First-principles data

r²SCAN predicts that Au2 Pd1 Zn6 (Immm) has a real permittivity ε′ at 633 nm of -19 and an imaginary part of the dielectric function at 633 nm of 11.

r2SCAN+rVV10 gives C7H7NO3 (P-1) a distance to the convex hull of 243 meV atom⁻¹, an energy of cohesion of 4.99 eV per atom and a calculated density of 1.50 g/cm^3.

r²SCAN gives YFeGa4 (P21/m) a Ga 4p electron count per atom (filled states) of 2.1 and an occupied Ga 4p band center relative to the Fermi level of -3.58 eV.

r²SCAN predicts that Cs3HgSn4 (Pmmn) has a shortest Hg–Sn distance of 2.88 Å and a shortest Cs–Hg distance of 3.85 Å.

r²SCAN predicts that Al2 Cu4 Y1 (I4/mmm) (remark: metallic, and in good metals electrons carry most of the heat) has an electronic thermal conductivity from the Wiedemann–Franz law at room temperature of 49 W/mK, a bulk-to-shear modulus ratio of 2.02, a compressional wave velocity of 5.58 km s⁻¹, a sound velocity vT (shear mode) of 3.05 km s⁻¹, a Debye velocity of 3.40 km s⁻¹, a characteristic Debye temperature Θ of 413 K and a κL,min of 1.1 W/mK.

r²SCAN gives Ca2TiRh4As3 (P-4m2) a R(450 nm) of 48 %, a R(550 nm) of 48 %, a R(633 nm) of 52 % and a R(650 nm) of 52 %.

r²SCAN predicts that Mg1 Pt1 Y1 Zn1 (F-43m) has an Y 4d electron count per atom (filled states) of 2.7, an occupied Y 4d band center relative to the Fermi level of -2.36 eV, a Pt 5d electron count per atom (filled states) of 9.2, an occupied Pt 5d band center relative to the Fermi level of -3.19 eV, a Zn 3d electron count per atom (filled states) of 10 and an occupied Zn 3d band center relative to the Fermi level of -7.48 eV.

r²SCAN gives L12 Ni3Al an ε2^inter(0.5 eV) of 24, an ε2^inter(0.75 eV) of 42, an ε2^inter(1 eV) of 61, an ε2^inter(1.25 eV) of 48, an ε2^inter(1.5 eV) of 44 and an ε2^inter(2 eV) of 25.